First-principles data

[HSE06] Ca2Cu4SiGe (P-3m1), Pd substituting for Cu (next to 3 Cu and 3 Si), 1 in 16: ΔE_sub = -1.15 eV
[r2SCAN] trigonal MoZnInF₆(112̄0) slab (#149), 11.0 Å film: maximum local spin moment = 1.958 μB
[PBEsol] tetragonal MgPdGa (#107): calculated band gap = 0.00 eV
[r2SCAN] monoclinic SnGeO₄ (#12), neutral point defect v_O (next to 1 Ge and 2 Sn), 36-atom cell, from the pure elements: defect formation enthalpy ΔHf = 4.51 eV